{"compound": "BaSr3IrS6", "space_group": "R-3c", "method": "PBEsol", "energy of mixing from Ba4IrS6 and Sr4IrS6 in the R-3c structure [meV/atom]": 25.39}